Computed values

1. monoclinic SiGe [#8], (010)-oriented surface, film thickness: 7.9 Å, termination: H: PBE distance between the slab's top and bottom atomic planes, not counting H 5.946 Å, closest contact distance among atoms other than hydrogen 2.355 Å
2. diamond cubic Si [Fd-3m], (111) surface, 9.5 Å film, hydrogen-capped: PBE distance between the slab's top and bottom atomic planes, not counting H 7.046 Å, closest contact distance among atoms other than hydrogen 2.361 Å
3. lonsdaleite germanium, (11-20)-oriented surface, film thickness: 10.0 Å, termination: H: PBEsol distance between the slab's top and bottom atomic planes, not counting H 7.922 Å, closest contact distance among atoms other than hydrogen 2.437 Å
4. trigonal SnGe [#156], (11-20)-oriented surface, film thickness: 8.6 Å, termination: H: PBEsol distance between the slab's top and bottom atomic planes, not counting H 6.891 Å, closest contact distance among atoms other than hydrogen 2.464 Å